Computed values

| Compound | Space group | System | Theory | Remark | Result |
|---|---|---|---|---|---|
| In₃Al₂As₄Sb | Imm2, #44 | - | PBEsol | without LO-TO splitting | highest Γ-point phonon frequency 342 cm-1 |
| SrLiAs | P6̄m2, #187 | - | PBEsol | - | ΘD (elastic) 309.4 K |
| scandium monosilicide (ScSi) | Cmcm, #63 | fixed YSi cell | HSE06 | without LO-TO splitting | highest Γ-point phonon frequency 299 cm-1 |
| AgGaGeSe₄ | I4̄, #82 | - | PET-OMat-S (machine-learned potential) | - | min. optical phonon freq. at Γ (imag. as negative) 46.02 cm-1 |
| Ag₂AlGaSe₂Te₂ | C2, #5 | - | HSE06 | - | V/N 27.9 Å^3/atom |
| Lu₃RhNi₂ | P4/mmm, #123 | fixed Sc₃RhNi₂ cell | HSE12s | - | N(E) within ~0.2 eV of EF 0.412 states/eV per atom |
| Ge2STe3 | Cm | - | HSE06+D3(BJ) | - | computed bandgap 0.30 eV |
| ordered MgSb₁.₅As₀.₅ | C2, #5 | - | r2SCAN | - | V/N 29.3 Å^3/atom |
| Mo₂BSn | P6₃/mmc, #194 | - | SG4 | - | V/N 14.7 Å^3/atom |
| hcp Au | P63/mmc | +1% uniaxial strain along [11-20] | HSE12s | - | N(E) within ~0.2 eV of EF 0.256 states/eV per atom; Fermi-surface average of vF 14.63 10⁵ m/s |
| LaPd₄Al₃ | R3̄m, #166 | - | LDA | - | formation energy per atom -0.89 eV per atom |
| CaMgIn₂ | Fm3̄m, #225 | - | r2SCAN | - | min. optical phonon freq. at Γ (imag. as negative) 78.32 cm-1 |